Simulation summary

Task: estimate the r2SCAN result for an H atom (neighbours Ga at 1.56 Å (which has 3 O); nearest O at 2.45 and 2.49 Å) at an O vacancy holding two H (charge +1; as one H on metal and a hydroxyl; the missing O was bonded to 1 In and 2 Ga; nearest metals Ga at 2.0 Å, Ga at 2.2 Å, In at 2.3 Å, Zn at 2.9 Å and Zn at 3.0 Å) in non-crystalline InGaZnO4 (remark: not checked against measurements; a learned potential made the glass; it may ionize in a larger cell; this form is never the stable one in HSE06).
Answer: A_iso(¹H) 32.8 MHz, A_min(¹H) (hyperfine principal value of smallest magnitude) 28.9 MHz, principal value of A(¹H) with the second-largest magnitude 29.9 MHz and largest-magnitude principal value of the ¹H hyperfine tensor 39.5 MHz